{"formula": "rhombohedral SrPbLa₂Ni₂Ru₂O₁₂", "sg": "R3, no. 146", "case": "temperature: 1600", "xc": "PET-OMat corrected by r2SCAN, by heating in classical dynamics", "onset temperature of the first change in average crystal symmetry in MD heating runs using a DFT-corrected machine-learning potential [K]": 550}